Simulation summary

CuPt-ordered GaP0.5As0.5 / GGA-PBEsol / volume per atom: 21.3 A^3/atom